First-principles data

Crystal	Space group	Theory	Remark	Excess enthalpy over a mechanical mixture of I41md NbP and I41md TaP [meV atom⁻¹]
TaNbP2	Pc	DFT-r2SCAN	doubtful: it includes the strain energy of another functional's geometry	-1.428